First-principles data

formula, case, theory, remark, "length of the C-H bond, charge 0 [Å]", harmonic ν(C-H) at charge state 0 [cm^-1], "C-H stretching-mode wavenumber including anharmonicity, charge state 0 [cm^-1]", harmonic C-D stretch wavenumber at charge state 0 [cm^-1], "ν_anh(C-D), charge 0 [cm^-1]"
C on Si's site with added H near the interface of pseudomorphic Si0.75Ge0.25 on Si(001), 3.4 Å into the Si0.75Ge0.25 from interface 1, r²SCAN, one site in one model; this method missed its lab check, 1.121, 2554, 2183, 1875, 1687